First-principles data

DFT (PBEsol) run on LiTa2NbO8 (space group C2) (remark: doubtful: the cell isn't fully relaxed) finished: polycrystalline longitudinal sound velocity = 5.205 km/s, vt (polycrystal) = 2.952 km/s, ΘD (elastic) = 433.9 K